Compound, Space group, Theory, Frequency of the softest polar mode [cm-1]
inverse spinel NiFe2O4, Imma, derived from displacements and Berry phases for the dielectric response (r2SCAN+U), 151
GdBO3, C2/c, derived from displacements and Berry phases for the dielectric response (r2SCAN), 140
CoZn2TeO6, C2/c, derived from displacements and Berry phases for the dielectric response (r2SCAN+U), 101
Ba3NbO6 (barium niobium oxide), P1, derived from displacements and Berry phases for the dielectric response (r2SCAN+rVV10), 77
MgV2O5 (magnesium vanadium oxide), Cmcm, derived from displacements and Berry phases for the dielectric response (r2SCAN+U), 115
MnCN2, R-3m, derived from displacements and Berry phases for the dielectric response (r2SCAN), 209
Rb2V3O8, P4bm, derived from displacements and Berry phases for the dielectric response (r2SCAN+U), 41
Rb2NaMnF6 (rubidium sodium manganese fluoride), I4/mmm, derived from displacements and Berry phases for the dielectric response (r2SCAN+U), 109